{"formula": "rhombohedral La2O6PbSn", "sg": "R-3", "case": "(0001) in-plane biaxial strain of -1%", "xc": "DFT-LDA", "energy relative to the unstrained cell [meV/atom]": 2.926, "mean in-plane stress, positive in tension [GPa]": -3.070}
{"formula": "Sn2S3Se", "sg": "Pmc21", "case": "-1.2% uniaxial strain along [010]", "xc": "PBE+D3(BJ)", "volume [Å³/atom]": 23.3}
{"formula": "trigonal Bi3FeO6", "sg": "P31c", "xc": "r2SCAN meta-GGA", "magnetic moment [μB/atom]": 0.00}
{"formula": "Ga4SSe3", "case": "2D slab", "xc": "HSE06@PBE", "calculated band gap [eV]": 2.87}
{"formula": "NbAg", "sg": "Pmma", "xc": "PET-OMAD-S (machine-learned potential)", "volume [Å³/atom]": 17.0}
{"formula": "HfTi3O8", "sg": "Cmmm", "xc": "WC", "calculated smallest direct gap [eV]": 2.101}
{"formula": "AlBNAs", "sg": "P-6m2", "case": "+1% biaxial strain in the (0001) plane, other dimensions held", "xc": "SCAN", "calculated band gap [eV]": 0.74}
{"formula": "calcite-type BGaO3", "case": "(0001) in-plane biaxial strain of -2.4%", "xc": "r2SCAN meta-GGA", "remark": "doubtful", "hole mass (harmonic mean over directions) [m_e]": 1.723}
{"formula": "ScAlO3", "sg": "R3m", "xc": "SCAN", "calculated smallest direct gap [eV]": 4.920}
{"formula": "TaNbV2N4", "sg": "Pm", "xc": "DFT (PBE)", "shortest distance from V to its first shell of neighbours [Å]": 2.065, "longest distance from V to its first shell of neighbours [Å]": 2.229}
{"formula": "rhombohedral Ir3O8Ru", "sg": "R-3", "case": "(0001) in-plane biaxial strain of -2.4%", "xc": "MACE-MPA-0 (machine-learned potential)", "energy relative to the unstrained cell [meV/atom]": 17.76, "mean in-plane stress, positive in tension [GPa]": -12.16}
{"formula": "orthorhombic Co3Fe", "sg": "Pmm2", "xc": "DFT (PBE)", "lattice constant a [Å]": 2.513, "lattice constant b [Å]": 4.111, "lattice constant c [Å]": 4.306, "density [g/cm³]": 8.684, "mean distance to the nearest neighbour [Å]": 2.485, "shortest distance from Fe to its first shell of neighbours [Å]": 2.491}